{"formula": "silicon (100) surface, initially bare with p(2×2) buckled dimers, with 5.1 × 10¹⁴ I atoms/cm² adsorbed", "case": "removal of one surface atom as SiI4(g), 1.18 nm² cell", "xc": "HSE06//r2SCAN+rVV10", "remark": "not checked against measurements; an upper bound", "lowest removal energy found among the sites, with any ligands supplied by the surface [eV]": 5.78}
{"formula": "rutile-type GeO2(110) slab with 3.7 HF per nm² adsorbed on its originally bare surface", "case": "removal of one surface atom as H2O(g), 1.07 nm² cell", "xc": "r2SCAN+rVV10", "remark": "not checked against measurements; an upper bound; sensitive to the slab's thickness", "lowest removal energy found among the sites, with any ligands supplied by the surface [eV]": 3.33}
{"formula": "S/Ag(111) with 4.6 S atoms nm⁻² adsorbed on the originally clean surface", "case": "removal of one surface atom as Ag(g), 0.86 nm² cell", "xc": "RPBE//r2SCAN+rVV10", "remark": "not checked against measurements; a rebuilt layer, which a real surface needn't reach; an upper bound", "lowest removal energy found among the sites, with any ligands supplied by the surface [eV]": 2.08}
{"formula": "Br/Nb(110) with 13.0 Br atoms nm⁻² adsorbed on the originally clean surface", "case": "removal of one surface atom as NbBr5(g), 0.92 nm² cell", "xc": "RPBE//r2SCAN+rVV10", "remark": "not checked against measurements; a rebuilt layer, which a real surface needn't reach; an upper bound", "lowest removal energy found among the sites, with any ligands supplied by the surface [eV]": -1.34}
{"formula": "GaAs(110) + 17.7 H/nm² (adsorbed on the bare surface)", "case": "removal of one surface atom as GaH2(g), 1.35 nm² cell", "xc": "RPBE//r2SCAN+rVV10", "remark": "not checked against measurements; a rebuilt layer, which a real surface needn't reach; an upper bound", "lowest removal energy found among the sites, with any ligands supplied by the surface [eV]": 2.85}
{"formula": "O/Si0.5Ge0.5(100)-p(2×2) (buckled dimers) at 13.1 O nm⁻², from the clean surface", "case": "removal of one surface atom as Ge(g), 1.23 nm² cell", "xc": "rev-vdW-DF2//r2SCAN+rVV10", "remark": "not checked against measurements; a rebuilt layer, which a real surface needn't reach; an upper bound; one random arrangement of the alloy", "lowest removal energy found among the sites, with any ligands supplied by the surface [eV]": 4.08}
{"formula": "Br/Rh(100) with 13.9 Br atoms nm⁻² adsorbed on the originally clean surface", "case": "removal of one surface atom as Rh(g), 1.15 nm² cell", "xc": "rev-vdW-DF2//r2SCAN+rVV10", "remark": "not checked against measurements; a rebuilt layer, which a real surface needn't reach; an upper bound; its electronic state is in doubt; r2SCAN+rVV10's magnetism here may be an artefact", "lowest removal energy found among the sites, with any ligands supplied by the surface [eV]": 5.88}
{"formula": "rearranged model of OH-containing a-InGaZnO4 with HCl adsorbed at an areal density of 6.9 nm⁻²", "case": "removal of one surface atom as InCl3(g), 1.16 nm² cell", "xc": "rev-vdW-DF2//r2SCAN+rVV10", "remark": "not checked against measurements; a rebuilt layer, which a real surface needn't reach; an upper bound; one patch of a glass that a learned potential made", "lowest removal energy found among the sites, with any ligands supplied by the surface [eV]": 3.13}
{"formula": "TiSi2(C54)(001), rearranged from the bare surface, at 0.6 adsorbed I per nm²", "case": "removal of one surface atom as Ti(g), 1.57 nm² cell", "xc": "RPBE//r2SCAN+rVV10", "remark": "not checked against measurements; an upper bound", "lowest removal energy found among the sites, with any ligands supplied by the surface [eV]": 6.44}
{"formula": "Br/Al(100) with 9.4 Br atoms nm⁻² adsorbed on the originally clean surface", "case": "removal of one surface atom as AlBr2(g), 1.27 nm² cell", "xc": "r2SCAN+rVV10", "remark": "not checked against measurements; a rebuilt layer, which a real surface needn't reach; an upper bound", "lowest removal energy found among the sites, with any ligands supplied by the surface [eV]": 2.12}
{"formula": "O/Ir(100) with 0.9 O atoms nm⁻² adsorbed on the originally clean surface", "case": "removal of one surface atom as Ir(g), 1.18 nm² cell", "xc": "r2SCAN+rVV10", "remark": "not checked against measurements; an upper bound", "lowest removal energy found among the sites, with any ligands supplied by the surface [eV]": 8.76}
{"formula": "4H-SiC(000-1) surface with every top C atom bearing one H, once 1.0 HCl/nm² have been adsorbed", "case": "removal of one surface atom as SiCl(g), 0.98 nm² cell", "xc": "HSE06//r2SCAN+rVV10", "remark": "not checked against measurements; a rebuilt layer, which a real surface needn't reach; an upper bound; on the hexagonally stacked one of this polytype's two terraces", "lowest removal energy found among the sites, with any ligands supplied by the surface [eV]": 8.83}